DFT results

1. Ba3Sr3PbSnO2 (P-4m2): DFT-PBE (remark: doubtful: it includes the strain energy of another functional's geometry) mixing energy relative to Sr6PbSnO2 and Ba6PbSnO2 in the P4/mmm structure 16.21 meV per atom